Simulation summary

Task: estimate the HSE result for Pd6AuPt in P4/mmm.
Answer: energy of formation 0.0 eV/atom

Q: What does PBEsol+D3(BJ) give for LaInOSe2 in Aem2, no. 39?
A: The calculated smallest direct gap is 0.544 eV.

Task: estimate the r²SCAN result for Y2TaP3O in Immm.
Answer: density 5.605 g/cm³, mean distance to the nearest neighbour 2.405 Å, lattice constant a 3.899 Å, lattice constant b 4.748 Å, lattice constant c 14.97 Å and mean distance from the P site to its 2 nearest neighbours 2.552 Å

Task: estimate the PET-MAD-S 1.6 (machine-learned potential) result for CaIr2Ga2 in P4/mbm, no. 127.
Answer: bulk modulus 153 GPa